Compound  Symmetry  System  Theory  Remark  Result
ordered W₀.₅Mo₀.₅Te₂  -  freestanding sheet  r²SCAN  -  calculated direct band gap 1.119 eV
NiBi₂S₂Te₂  -  freestanding sheet  GGA-PBE  -  largest atomic spin magnetic moment 1.065 Bohr magnetons
SnGe3Si2N8  Imm2  -1% biaxial strain in the (001) plane  HSE06@PBE  -  calculated E_gap 3.51 eV
antifluorite K₂PtBr₆  -  ε_biax = -1.5% in the (001) plane  HSE06@PBE  -  calculated direct band gap 1.710 eV
Hf3TiCN3  P4mm  +1% biaxial strain in the (110) plane  GGA-PBE  -  atomic volume 11.6 Å³ per atom
YAlO₃  Cm, No. 8  -  GGA-PBE  without LO-TO splitting  top zone-centre optical mode 752 cm-1
YLuTa₂O₈  P2, No. 3  -  GGA-PBEsol  -  static k value 17.1
TiSiO4  F-43m  -  rigid-ion Morse (force field)  without LO-TO splitting  top zone-centre optical mode 1057 cm-1
MgZnAsI  P3m1, No. 156  -  PBE+D3(BJ)  doubtful  orientationally averaged effective hole mass (harmonic average) 0.114 m₀
ZrCrN₂  P3̄m1, No. 164  in the ZrMoN₂ lattice  GGA-PBE  -  density of states within about 0.2 eV of the Fermi energy 0.473 states/eV per atom; spin polarization ratio near the Fermi energy 45.41 %; largest atomic spin magnetic moment 2.050 Bohr magnetons
Sb₂Te₃  R3̄m, No. 166  -  DFT-LDA  -  wavenumber of the lowest-lying optical phonon at the Brillouin zone centre (negative if imaginary) 52.57 cm-1
CuMgHBr2  P2/m  -  GGA-PBEsol  -  average distance from the Cu site to its 8 nearest neighbors 3.089 Å
In₄BP₄As  Imm2, No. 44  -  GFN1-xTB (tight binding)  without LO-TO splitting  top zone-centre optical mode 561 cm-1
Hf₃ZrCN₃  Pmm2, No. 25  ε_biax = -1% in the (001) plane  GGA-PBEsol  -  density of states within about 0.2 eV of the Fermi energy 0.280 states/eV per atom; energy relative to the unstrained structure 4.353 meV/atom; average in-plane stress (tensile positive) -5.998 GPa
Pb₂SnI₆  P3̄m1, No. 164  (0001)-plane biaxial strain: +3%, cell clamped out of plane  HSE06@PBE  -  calculated E_gap 2.54 eV
Ag2TaNbO6  P4/mmm  on the lattice of K2TaNbO6  GGA-PBE  without LO-TO splitting  top zone-centre optical mode 831 cm-1
ordered Hf₀.₃₇₅Ti₀.₆₂₅Si  Pm, No. 6  ε_biax = +1.5% in the (001) plane  GGA-PBE  doubtful: the average over energy may be far from the value at the Fermi level itself, and can even change the other way  density of states within about 0.4 eV of the Fermi energy 0.407 states/eV per atom
RuMoN  P4/nmm, No. 129  -  GGA-PBEsol  -  atomic volume 11.7 Å³ per atom
Ga4SbAs3  P-43m  -  r²SCAN  -  atomic volume 24.2 Å³ per atom
MnCo₆Pt  P4/mmm, No. 123  ε_biax = +1.5% in the (100) plane  PBE+rVV10L  doubtful: the average over energy may be far from the value at the Fermi level itself, and can even change the other way  density of states within about 0.2 eV of the Fermi energy 1.570 states/eV per atom; spin polarization ratio near the Fermi energy -23.69 %
ordered MoS₀.₂₅Se₁.₇₅  Pm, No. 6  +1% [100] uniaxial strain  rVV10  doubtful  electron effective mass 0.69 m₀
LuTlSe₂  R3̄m, No. 166  -  PET-OMat-S (machine-learned potential)  without LO-TO splitting  top zone-centre optical mode 159 cm-1
PtMnO4  Cmmm  -  PET-OMat-S (machine-learned potential)  -  wavenumber of the lowest-lying optical phonon at the Brillouin zone centre (negative if imaginary) -70.05 cm-1
Ca₅ZnO₆  P6̄m2, No. 187  ε_biax = -1.5% in the (0001) plane  r²SCAN  -  atomic volume 15.4 Å³ per atom